DFT results

Within r²SCAN + Landauer transport, Σ3 (112)[1-10] symmetric tilt grain boundary of CsCl-structured RuAl with substitutional Ni on Al sites (1.15 solute atoms per nm²) (remark: this method missed its lab check on pure metals' clean boundaries; a lower, rearranged form isn't counted; may not be converged) is found to have a change in specific resistance relative to the clean grain boundary of 0.121 fΩ m², an AR of 0.777 fΩ m², a mean electron reflectance of 51.4 % and an areal Landauer conductance of 0.6616 ×10¹⁵ S/m².
aluminum in the core of the Σ = 19 (116)[1-10] symmetric tilt CSL boundary in bcc molybdenum (substituting for Mo, 1.63 solute atoms per nm²) was studied in LAK + Landauer transport (remark: the same calculation in r2SCAN missed its lab check on pure metals' clean boundaries; may not be converged), where its change in specific resistance relative to the clean grain boundary equals 0.058 fΩ m², its AR equals 0.954 fΩ m², its mean electron reflectance equals 53.2 % and its areal Landauer conductance equals 0.5572 ×10¹⁵ S/m².
Within r²SCAN + Landauer transport, O in the asymmetric (9 -5 -4 -3)/(-3 8 -5 -7) boundary of a 77°-misoriented hcp Ru bicrystal (lowest arrangement found, 4.35 solute atoms per nm²) (remark: this method missed its lab check on pure metals' clean boundaries) is found to have a change in specific resistance relative to the clean grain boundary of 0.125 fΩ m², an AR of 0.829 fΩ m², a mean reflection coefficient for electrons arriving from the (9 -5 -4 -3) grain of 55.2 %, a mean reflection coefficient for electrons arriving from the (-3 8 -5 -7) grain of 58.6 % and an areal Landauer conductance of 0.6862 ×10¹⁵ S/m².
S at the Σ5 CSL twist boundary on the (001) plane of fcc Rh (substituting for Rh, 2.77 solute atoms per nm²) was studied in r²SCAN + Landauer transport (remark: this method missed its lab check on pure metals' clean boundaries; the solute changed the boundary's structure; may not be converged), where its change in specific resistance relative to the clean grain boundary equals 0.159 fΩ m², its AR equals 0.557 fΩ m², its mean electron reflectance equals 57.0 % and its areal Landauer conductance equals 1.023 ×10¹⁵ S/m².
the Σ5 (310)[001] symmetric tilt GB in CsCl-type NiAl with Ag on Al sites (1.29 solute atoms per nm²) was studied in LAK + Landauer transport (remark: the same calculation in r2SCAN missed its lab check on pure metals' clean boundaries; may not be converged), where its change in specific resistance relative to the clean grain boundary equals 0.004 fΩ m², its AR equals 0.599 fΩ m², its mean electron reflectance equals 37.4 % and its areal Landauer conductance equals 0.6248 ×10¹⁵ S/m².
carbon impurity at the Σ5 (210)[001] symmetric tilt boundary in fcc iridium (interstitial, 1.21 solute atoms per nm²) was studied in PBEsol with spin–orbit coupling + Landauer transport (remark: the same calculation in r2SCAN missed its lab check on pure metals' clean boundaries; may not be converged), where its change in specific resistance relative to the clean grain boundary equals 0.011 fΩ m², its AR equals 0.508 fΩ m², its mean electron reflectance equals 49.8 % and its areal Landauer conductance equals 0.9816 ×10¹⁵ S/m².
Mg-for-Ti substitution at the (011) twin boundary of C54-TiSi<sub>2</sub> (0.88 solute atoms per nm², with a the shortest axis and c the longest) was studied in LAK + Landauer transport (remark: the same calculation in r2SCAN missed its lab check on pure metals' clean boundaries; may not be converged), where its change in specific resistance relative to the clean grain boundary equals 0.323 fΩ m², its AR equals 1.14 fΩ m², its mean electron reflectance equals 41.2 % and its areal Landauer conductance equals 0.3620 ×10¹⁵ S/m².
the asymmetric Σ75 grain boundary (3 -4 0)/(2 -11 10) (52.2°) of Cu (fcc) with O at the interface (lowest arrangement found, 4.17 solute atoms per nm²) was studied in PBEsol + Landauer transport (remark: the same calculation in r2SCAN missed its lab check on pure metals' clean boundaries; the solute changed the boundary's structure), where its change in specific resistance relative to the clean grain boundary equals 0.462 fΩ m², its AR equals 0.657 fΩ m², its mean electron reflectance equals 43.4 % and its areal Landauer conductance equals 0.6613 ×10¹⁵ S/m².
Within r²SCAN + Landauer transport, phosphorus substituted for silicon at the (110) twin boundary in MnP-structured NiSi (1.47 solute atoms per nm²) (remark: this method missed its lab check on pure metals' clean boundaries; may not be converged) is found to have a change in specific resistance relative to the clean grain boundary of 0 fΩ m², an AR of 1.17 fΩ m², a mean electron reflectance of 41.4 % and an areal Landauer conductance of 0.3546 ×10¹⁵ S/m².
Within PBEsol + Landauer transport, the bcc W Σ7(321)[-111] symmetric tilt GB with Co solute (substituting for W, 1.06 solute atoms per nm²) (remark: the same calculation in r2SCAN missed its lab check on pure metals' clean boundaries; what a magnetic solute adds depends strongly on the functional; the functionals differ on the solute's moment; may not be converged; its magnetic state is unsure) is found to have a change in specific resistance relative to the clean grain boundary of 0.050 fΩ m², an AR of 1.16 fΩ m², a mean electron reflectance of 51.4 % and an areal Landauer conductance of 0.4442 ×10¹⁵ S/m².
an interstitial carbon impurity at the 61.9° asymmetrical (1 -5 5)/(-7 -1 1) boundary (Σ = 17) in CoSi<sub>2</sub> (fluorite structure) (site ranked 97 of 107 from the most stable by a learned potential, 0.99 solute atoms per nm²) was studied in LAK + Landauer transport (remark: the same calculation in r2SCAN missed its lab check on pure metals' clean boundaries; may not be converged), where its change in specific resistance relative to the clean grain boundary equals 0.23 fΩ m², its AR equals 3.32 fΩ m², its mean reflection coefficient for electrons arriving from the (1 -5 5) grain equals 72.6 %, its mean reflection coefficient for electrons arriving from the (-7 -1 1) grain equals 72.2 % and its areal Landauer conductance equals 0.2182 ×10¹⁵ S/m².
Within LAK + Landauer transport, Al substituting for Cu at the (101)[010] symmetric tilt grain boundary in θ-CuAl<sub>2</sub> (4.34 solute atoms per nm²) (remark: the same calculation in r2SCAN missed its lab check on pure metals' clean boundaries; a lower structure of the clean boundary exists; the solute hardly binds there; the solute's site lies off the boundary plane; the solute changed the boundary's structure; may not be converged) is found to have a change in specific resistance relative to the clean grain boundary of 0.205 fΩ m², an AR of 0.882 fΩ m², a mean electron reflectance of 45.8 % and an areal Landauer conductance of 0.5188 ×10¹⁵ S/m².